Calculated properties

With r²SCAN, we obtain for the (10-10) Hf3TaWSi3N surface (P-31m) a surface energy per unit area of 2.26 J/m².
With GGA-PBEsol, we obtain for the (0001) Nb2Ag2Hg7Pb5S4 surface (P3m1) a surface energy per unit area of 0.05 J/m².
Calculations on the (0 2 1) Sr4GeTe2 surface (Cc) with r²SCAN+rVV10 yield a surface energy per unit area of 0.64 J/m².
With r²SCAN, we obtain for the (1 1 0) Rb4SiO4 surface (I-4) a surface energy per unit area of 0.17 J/m².
With r²SCAN, we obtain for the (151) surface of VNiPt (Cmcm) a surface energy per unit area of 2.27 J/m².
With r²SCAN, we obtain for the (1 1 0) C15 ZrW2 surface a surface energy per unit area of 3.19 J/m².
Calculations on the (105) surface of NdTmO2Te (I4mm) with r²SCAN (remark: may be polar) yield a surface energy per unit area of 0.88 J/m².
Calculations on the (1 0 1) Sc2Hf3Ir3Cu2Sn2Sb3 surface (Imm2) with r²SCAN (remark: may be polar) yield a surface energy per unit area of 1.71 J/m².
Calculations on the (0001) Pt2B surface (P-3m1) with r²SCAN+rVV10 yield a surface energy per unit area of 1.90 J/m².
With r²SCAN, we obtain for the (1 1 3) Ba3Au(PF6)8 surface (Fmm2) (remark: perhaps lowered by a distortion) a surface energy per unit area of 0.10 J/m².
With r²SCAN, we obtain for the (10-11) surface of Ag3CdAl2 (P3m1) a surface energy per unit area of 0.83 J/m².
Calculations on the (1 0 0) PbTa2S4 surface (Pmc2_1) with r²SCAN yield a surface energy per unit area of 0.29 J/m².
With r²SCAN, we obtain for the (33-1) surface of Mg2CdTe3 (Cc) a surface energy per unit area of 0.35 J/m².
Calculations on the (4 1 1) Ca3Cu4Zn4 surface (I-43m) with r²SCAN yield a surface energy per unit area of 1.08 J/m².
With r²SCAN, we obtain for the (1 0 0) NaBaSnSbO6 surface (F-43m) (remark: may be polar) a surface energy per unit area of 1.20 J/m².
Calculations on the (1 1 0) Ag3Zn2TaO6 surface (C2/m) with r²SCAN yield a surface energy per unit area of 0.85 J/m².
With r²SCAN+rVV10, we obtain for the (2 1 0) NaLi3TiTeSe3 surface (Pnma) a surface energy per unit area of 0.41 J/m².
Calculations on the (-2 4 3) Mg5InAl9Te20 surface (P1) with r²SCAN+rVV10 yield a surface energy per unit area of 0.56 J/m².
With r²SCAN, we obtain for the (0 1 0) PdIn14Ge6S28 surface (P-1) a surface energy per unit area of 0.30 J/m².
Calculations on the (100) surface of Fe3RuPd12 (P4/mmm) with r²SCAN yield a surface energy per unit area of 1.86 J/m².
With r²SCAN, we obtain for the (10-11) MgNi7Ge4O16 surface (R-3m) a surface energy per unit area of 1.81 J/m².
Calculations on the (10-11) GeSi3 surface (R-3m) with r²SCAN yield a surface energy per unit area of 1.37 J/m².
With r²SCAN+rVV10, we obtain for the (1 0 1) BaHgTe2 surface (P2_1/c) a surface energy per unit area of 0.38 J/m².
Calculations on the (101) surface of LuHfTaN4 (P21) with r²SCAN yield a surface energy per unit area of 1.58 J/m².
Calculations on the (10-11) KXe34Cl surface (P-6m2) with r²SCAN+rVV10 yield a surface energy per unit area of 0.08 J/m².
Calculations on the (1 0 -1) In4Te3Se surface (P2/c) with r²SCAN+rVV10 yield a surface energy per unit area of 0.33 J/m².
Calculations on the (11-22) surface of Hf2TiMo3C6 (P63/mcm) with r²SCAN yield a surface energy per unit area of 2.68 J/m².
Calculations on the (0001) Ac3Ge2C12 surface (P-3m1) with r²SCAN+D4 yield a surface energy per unit area of 0.22 J/m².
Calculations on the (11-20) Sc6InGa surface (P-6m2) with r²SCAN yield a surface energy per unit area of 1.38 J/m².
Calculations on the (1 1 2) ZrCoSi surface (Pnma) with r²SCAN yield a surface energy per unit area of 2.20 J/m².
With r²SCAN, we obtain for the (0001) PdHfTi2S6 surface (P312) a surface energy per unit area of 0.32 J/m².
With r²SCAN, we obtain for the (1 1 0) Sr3Sc2Si3O12 surface (Ia-3d) a surface energy per unit area of 1.61 J/m².